Within DFT (PBE), IrAgCd$_4$Al$_2$ (No. 160) (at 5 GPa) is found to have a volume of 19.1 Å³ per atom. ordered W$_{0.5}$Mo$_{0.5}$O$_3$ (No. 35) (Cmm2 configuration 2 as starting geometry) was studied in SCAN, where its volume equals 14.0 Å³ per atom. La2FeGaO6 (R-3) was studied in DFT (PBE), where its volume equals 12.3 Å³ per atom. ordered Cd$_{0.25}$Zn$_{0.75}$O (No. 8) (P1 ordering, 46% unlike pairs) was studied in DFT (PBEsol), where its volume equals 12.9 Å³ per atom. Within PET-OMAD-S+D3(BJ) (machine-learned potential), ordered WSe$_{0.5}$Te$_{1.5}$ (No. 156) is found to have a volume of 21.9 Å³ per atom. Within DFT (r2SCAN), Au$_3$PS$_3$ (No. 161) is found to have a volume of 21.7 Å³ per atom. MgAl$_2$ (No. 139) (at 4 GPa) was studied in PET-OMat-S (machine-learned potential), where its volume equals 17.2 Å³ per atom. Within MACE-MPA-0 (machine-learned potential), BaSrTiZrO$_6$ (No. 216) is found to have a volume of 13.8 Å³ per atom.